Simulation summary

MgZrGa6 [P4/mmm, No. 123], Hg_Ga defect (site 2 of 2), on 1 of 24 sublattice sites
functional: BEEF-vdW
remark: doubtful: it includes the strain energy of another functional's geometry
substitutional energy: 0.77 eV